Computed values

r2SCAN+SOC predicts that the neutral Nb vacancy (V_Nb) (site 1 of 5) in Nb14 Sb1 Ta1 [P4/mmm] (vs. pure elements, 32 atoms/cell) (remark: doubtful: it includes the strain energy of another functional's geometry) has a formation enthalpy of 2.8 eV.
vdW-DF-C09 gives the (10-11) surface of Ag6 Au7 [R-3m] (thickness t = 13.9 Å) a computed electronic band gap of 0.0 eV.